Calculated properties

Crystal & Symmetry & System & Method & Remark & net spin magnetization integrated over the cell [μ_B] & Maximum local spin moment [μ_B] \\
\hline
alpha-WO$_3$ & No. 130 & Ni dopant on a W site (Ni$_{W}$), 25% Ni & GGA-PBEsol & doubtful: the moment doesn't fit the electron count, so bands are partly filled on this k-mesh & 2.32 & 0.574 \\
magnesium cadmium mercury sulfide Mg$_2$Cd$_3$HgS$_6$ & No. 8 & Bi dopant on a S site (Bi$_{S}$) (next to 3 Cd and 1 Mg), 1 in 18 & BEEF-vdW & - & 0.998 & 0.278 \\